Computed values

[HSE06 ΔSCF on r2SCAN geometries] amorphous InGaZnO4, In atom (neighbours O at 2.00, 2.11, 2.17, 2.24 and 2.25 Å; nearest metal Ga at 3.09 Å; 2.81 Å from the defect) at interstitial H (charge +1; as a hydroxyl; nearest metals Zn at 2.4 Å, Ga at 2.5 Å, In at 2.8 Å, In at 2.9 Å and Zn at 2.9 Å) (remark: not checked against measurements; a learned potential made the glass; includes a lasting rearrangement of the glass; without the cell's charged background, about 0.2 eV higher per unit of positive charge): core-level In 3d binding-energy shift (relative to its element's mean in the defect-free film) = 0.23 eV
[r2SCAN+rVV10] Si52N56H16 model of Si-rich a-SiN:H with 13% hydrogen content, reaction Si-N + H2 → Si-H + H-N of one molecule with one Si-N bond, after reaction at one 1.85 Å bond chosen for a low-lying TS, a site with 4 N neighbors on the attacked Si and 3 Si on the leaving N, at 110° and 131° to the bond (remark: the glass is a bond-switching model): distance from the attacked Si to the leaving N = 2.81 Å, distance from the attacked Si to the molecule's attacking H = 1.47 Å, distance from the molecule's attacking H to the transferred H = 1.59 Å, distance from the leaving N to the transferred H = 1.01 Å